{"compound": "Hf4RuAlC2", "space_group": "P-6m2", "method": "HSE12s", "calculated E_gap [eV]": 0.00}
{"compound": "MgZn4Se4Te", "space_group": "Imm2", "method": "evGW0@r²SCAN", "calculated E_gap [eV]": 2.56}
{"compound": "CuNi2Co3", "space_group": "P4/mmm", "system": "lattice parameters set to PtNi2Co3 values", "method": "r²SCAN+rVV10", "calculated E_gap [eV]": 0.00}
{"compound": "In2Al3As5", "space_group": "I-4m2", "method": "DD-PBE0+SOC", "calculated E_gap [eV]": 1.25}
{"compound": "Lu4Ir2AgAuC2", "space_group": "I4/mmm", "method": "HSE06", "calculated E_gap [eV]": 0.00}
{"compound": "BeCu2SiS4", "space_group": "I-42m", "method": "HSE12", "calculated E_gap [eV]": 3.12}
{"compound": "Sc2Ag3", "space_group": "I4/mmm", "system": "at 7.5 GPa", "method": "MS2", "calculated E_gap [eV]": 0.00}
{"compound": "Al4CO4", "space_group": "Cmc2_1", "system": "+2% strain applied along the [010] axis", "method": "DD-RSH-CAM", "calculated E_gap [eV]": 6.74}
{"compound": "Mg4NiRh", "space_group": "Cmmm", "method": "GGA-PBEsol", "calculated E_gap [eV]": 0.00}
{"compound": "LaAlIn2O6", "space_group": "R-3", "method": "HSE06", "calculated E_gap [eV]": 4.17}
{"compound": "SrP", "space_group": "C2/m", "method": "HSE06", "remark": "doubtful", "calculated E_gap [eV]": 0.35}
{"compound": "Mg2Sc2Au3Zn", "space_group": "P-4m2", "method": "rev-vdW-DF2", "calculated E_gap [eV]": 0.00}